Computed values

tetragonal Rb$_2$NbSeCl$_5$ (I4mm)
functional: DFT-PBEsol
static dielectric constant: 9.9

rhombohedral YSbO$_3$ (R3m), at 1.5 GPa
functional: SG4
static dielectric constant: 8.8

orthorhombic MgZn$_4$S$_3$Te$_2$ (Imm2), uniaxially strained by +1% along [100]
functional: DFT-r2SCAN
static dielectric constant: 9.3

AgZnAsO4 (I-4), +0.75% biaxial strain in the (001) plane
functional: DFT-r2SCAN
static dielectric constant: 7.9

MgCd5S6 (R3)
functional: DFT-PBEsol
static dielectric constant: 9.0

cubic Sr$_3$PBr$_3$ (Pm-3m)
functional: DFT-PBEsol
static dielectric constant: 11.2

monoclinic MgCu$_2$SiTe$_3$Se (Cm)
functional: DFT-PBEsol
remark: doubtful
static dielectric constant: 12.5

monoclinic K$_2$WO$_2$F$_4$ (C2/m)
functional: r²SCAN+D3(BJ)-ATM
static dielectric constant: 9.5

ZrGeO4 (Cmmm)
functional: DFT-PBEsol
static dielectric constant: 24.4

orthorhombic KTlSSe (I2$_1$2$_1$2$_1$)
functional: DFT-r2SCAN
remark: doubtful
static dielectric constant: 14.9

tetragonal Li$_2$RbPS$_4$ (I-42m)
functional: DFT-PBEsol
static dielectric constant: 7.5

trigonal YAgSe$_2$ (yttrium silver selenide) (P3m1)
functional: DFT-PBEsol
static dielectric constant: 15.8

orthorhombic Rb$_2$Li$_2$CaZnSe$_4$ (C222), +3.38% shear, axes [010] and [001]
functional: DFT-PBEsol
static dielectric constant: 10.9

monoclinic MgGeP$_2$O$_8$ (C2/m)
functional: r²SCAN+D3(BJ)-ATM
static dielectric constant: 8.2

triclinic MgGaAlSeS$_2$Te (P1), +1.6% (001) biaxial strain, out-of-plane dimension fixed
functional: DFT-PBEsol
static dielectric constant: 9.3

trigonal CaBiAsO$_6$ (P312), biaxially strained by -0.5% in the (11-20) plane
functional: DFT-PBEsol
static dielectric constant: 12.2